At the r2SCAN level, cubic HfO2 in #225 shows an E − E(Pca21) of 60.58 meV atom⁻¹.